DFT results

GGA-PBEsol predicts that Mo7Nb (No. 123) has an average volume per atom of 15.6 Å^3/atom. AM05 gives GaCuSTe (No. 24) an average volume per atom of 22.5 Å^3/atom.